DFT results

According to PBEsol, ZrPt3Ge4 (Pm) has a DOS within ~0.2 eV of EF of 0.552 states/eV per atom.